Simulation summary

With DFT-r2SCAN, we obtain for wurtzite LaN (P63mc) a volumetric mass density of 5.79 g/cc and an atomization energy per atom of 5.86 eV per atom. As measured, LaN (Fm-3m) has a cohesive energy of 1205 kJ/mol, or 6.244 eV per atom (heats of formation). As measured, LaN (phase not stated) has a density of 6.85 g/cm³ (theoretical density, cubic). With r2SCAN+rVV10, we obtain for orthorhombic Rb2S4Zr (Pbca) a lowest optic-mode frequency ω_opt,min of 23 cm-1 and a highest Γ-point phonon frequency including LO–TO splitting of 494 cm-1. Calculations on tetragonal yttrium platinum borocarbide (I4/mmm) with linear response in PBEsol yield an electron-phonon coupling constant λ of 1.19. Calculations on trigonal niobium subcarbide (P-3m1) with PBEsol, at 300 K with vibrations yield a mean atomic volume at T = 300 K from the PBEsol functional with lattice vibrations of 13.90 Å³/atom.